At the r²SCAN level, the scandium zirconium nickel telluride Sc3Zr3NiTe2 (No. 189) shows an elastic constant (C11) of 160 GPa, an elastic constant (C12) of 67.2 GPa, an elastic constant (C13) of 65.8 GPa, an elastic constant (C33) of 111 GPa and an elastic constant (C44) of 62.3 GPa.